We ran r2SCAN with HSE06 band edges on the AlN (10-10)–ZrB12 interface (remark: this method failed its lab check) and found that its Schottky barrier to the conduction band is 1.94 eV and its Schottky barrier to the valence band is 3.67 eV.
We ran r2SCAN+rVV10 with HSE06 band edges on the PbWO4 (001) (scheelite structure)–Cr (110) interface and found that its Schottky barrier to the conduction band is 1.11 eV.
When the H-terminated diamond (111)–NiSi2 interface is calculated with r2SCAN with HSE06 band edges (remark: this method failed its lab check), the Schottky barrier to the conduction band is 4.81 eV and the Schottky barrier to the valence band is 0.49 eV.
When the Si (001)–TiSi2 interface, with interfacial Te is calculated with r2SCAN with HSE06 band edges (remark: this method failed its lab check), the Schottky barrier to the conduction band is 0.32 eV and the Schottky barrier to the valence band is 0.80 eV.
We ran r2SCAN+rVV10 with HSE06 band edges on P6422 TaSi2(10-10) on I-42m Cu2ZnGeS4(110) (remark: this method failed a lab check: a barrier's change between two metals on one substrate) and found that its Schottky barrier to the conduction band is 0.40 eV and its Schottky barrier to the valence band is 1.26 eV.
We ran r2SCAN with HSE06 band edges on Ir2Si on Si(111), with segregated Sb (remark: this method failed its lab check) and found that its Schottky barrier to the conduction band is 0.63 eV and its Schottky barrier to the valence band is 0.49 eV.
When amorphous Sc0.8Si0.2O1.16N0.29 in contact with GaN is calculated with r2SCAN with hybrid band edges (remark: a learned potential made the glass; this method failed a lab check: barrier for electrons), the conduction band offset (Sc0.8Si0.2O1.16N0.29 relative to GaN) is 1.91 eV.
We ran r2SCAN+rVV10 with HSE06 band edges on a Sc3InN (111) [Pm-3m] contact to 6H SiC (0001)B (remark: this method failed a lab check: a barrier's change between two metals on one substrate) and found that its Schottky barrier to the conduction band is 0.45 eV and its Schottky barrier to the valence band is 2.47 eV.